Computed values

Q: What does DD-RSH-CAM give for C on O's site in ZrSiO4 (I41/amd) (remark: this charge state isn't settled)?
A: The nearest-neighbour distance d$_{NN}$ of C (neighbour: Si), charge -1 is 1.76 angstrom, the C dopant offset from the lattice site at q = -1 is 0.05 angstrom, the nearest-neighbour distance d$_{NN}$ of C (neighbour: Si), charge -2 is 1.72 angstrom and the C dopant offset from the lattice site at q = -2 is 0.05 angstrom.